First-principles data

| formula | case | theory | remark | ground-state QTAIM charge of Cl [e] | q_Bader(Cl) with the core hole (hole charge included) [e] | Bader electron gain ΔN of the adsorbate in response to core ionization (overestimates the transferred charge) |
|---|---|---|---|---|---|---|
| α-cristobalite SiO2(101) with OSiMe3 and OH coverages of 2.4 and 2.4 nm⁻² | Cl atom (bonded to Ta; Cl-Ta 2.26 Å) of intact adsorbed TaCl5, adsorbed at a surface density of 0.61 × 10¹⁴ per cm² | r²SCAN on r²SCAN+rVV10 geometries | one of several forms of this termination | -0.48 | 0.12 | 0.13 |